DFT results

Rb₆ThF₁₂ in R3̄ by r²SCAN -> formation energy -2.98 eV/atom
TiNbCu₂Si₄ in P4mm by r²SCAN -> formation energy -0.45 eV/atom
Na3In3SnO8 in R-3m by r²SCAN -> formation energy -1.87 eV/atom
InSnSb2 in R-3m by r2SCAN+rVV10 -> formation energy -0.04 eV/atom
VFe4Zn in F-43m by r²SCAN -> formation energy 0.02 eV/atom
KNb3O6(SeO3)2 in Pbcm by r²SCAN -> formation energy -2.19 eV/atom
La3Sn7 in Cmmm by r²SCAN -> formation energy -0.67 eV/atom
Sr₂MgPd₄Ge₃ in P4̄m2 by r²SCAN -> formation energy -0.72 eV/atom